Hg<sub>8</sub>Sb<sub>3</sub>O<sub>4</sub>F<sub>15</sub> (space group P-1) by DFT (r2SCAN) => calculated band gap 2.50 eV
SrHF (space group Pnma) by hybrid DFT (HSE06) => calculated band gap 5.64 eV